Computed values

Calculations on ScBi3Fe2O9 (C2/m, monoclinic) with rMS-RPBEl yield a DOS within ~0.4 eV of EF of 0.318 states/eV per atom, a DOS spin polarization near EF of -63.40 % and a largest atomic spin magnetic moment of 1.631 Bohr magnetons.
With HSE, we obtain for USbBi (P4/nmm, tetragonal) a DOS within ~0.4 eV of EF of 0.340 states/eV per atom and a largest atomic spin magnetic moment of 2.084 Bohr magnetons.